Compound, System, Theory, Remark, Spin-up minus spin-down s-electron count in the atomic PAW sphere [electrons], p-electron spin moment of the atom within its PAW sphere [electrons]
amorphous phase of InGaZnO4 (270 K/ps quench), "O atom (neighbours Zn at 1.91 Å (which has 3 O), Zn at 1.93 Å (4 O), Zn at 2.07 Å (4 O), In at 2.24 Å (5 O); 2.7 Å from the defect) at an O vacancy (charge +1; the missing O was bonded to 2 In, 1 Ga and 1 Zn; nearest metals Ga at 1.9 Å, Zn at 2.0 Å, In at 2.2 Å, In at 2.3 Å and Ga at 3.7 Å)", LAK on r2SCAN geometries, a learned potential made the glass; it may ionize in a larger cell; this form is never the stable one in HSE06, 0.007, 0.026